At the r²SCAN + transition-state theory level, H_i in amorphous In2O3 (180-atom sample no. 7) (remark: a learned potential made the glass; not checked against measurements) shows a H/D diffusivity ratio, D_H/D_D, at 100 °C of 3.7.
According to r²SCAN + transition-state theory, interstitial H in amorphous In-Sn oxide (In:Sn = 9:1) (153-atom sample no. 2) (remark: a learned potential made the glass; not checked against measurements) has a H/D diffusivity ratio, D_H/D_D, at 100 °C of 1.9, a H/D diffusivity ratio, D_H/D_D, at 200 °C of 1.6, a H/D diffusivity ratio, D_H/D_D, at 300 °C of 1.5 and a H/D diffusivity ratio, D_H/D_D, at 400 °C of 1.4.